Calculated properties

With PBE+D3(BJ), we obtain for tetragonal copper tin oxide (CuSnO2) (space group No. 129) a formation enthalpy of -0.9 eV/atom.
Calculations on CuGaSSe (space group Cc) with DFT-PBEsol yield a formation enthalpy of -0.5 eV/atom.
With PW91, we obtain for half-Heusler NiTiGe a formation enthalpy of -0.7 eV/atom.
Calculations on rhombohedral aluminum vanadium nitride (Al3V3N8) (space group No. 146) with DFT-PBE (remark: doubtful: it includes the strain energy of another functional's geometry) yield a formation enthalpy of -1.0 eV/atom.
Calculations on orthorhombic Mn-Fe-Ni compound MnFeNi6 (space group No. 25) with DFT (LDA) (remark: doubtful: it includes the strain energy of another functional's geometry) yield a formation enthalpy of 0.0 eV/atom.
With DFT-PBE, we obtain for trigonal NbSiC2 (space group No. 156) a formation enthalpy of 0.0 eV/atom.
Calculations on monoclinic vanadium tungsten silicide (VW2Si6) (space group No. 12) with PET-OMat-S (machine-learned potential) yield a formation enthalpy of -0.4 eV/atom.
Calculations on orthorhombic calcium strontium tin oxide (CaSrSn2O6) (space group No. 25) with MACE-MPA-0 (machine-learned potential) yield a formation enthalpy of -2.3 eV/atom.
With DFT-PBE, we obtain for monoclinic ordered Sc0.75In0.25N (space group No. 12) (C2/m ordering, 46% unlike pairs) (remark: doubtful: it includes the strain energy of another functional's geometry) a formation enthalpy of -1.5 eV/atom.
Calculations on rhombohedral potassium lithium lutetium chloride (K2LiLuCl6) (space group No. 166) with WC yield a formation enthalpy of -2.2 eV/atom.
With DFT (LDA), we obtain for monoclinic cadmium manganese selenide (CdMnSe2) (space group No. 8) (remark: doubtful: it includes the strain energy of another functional's geometry) a formation enthalpy of -0.3 eV/atom.
With MACE-MPA-0 (machine-learned potential), we obtain for Cd4STe3 (space group Pm) a formation enthalpy of -0.4 eV/atom.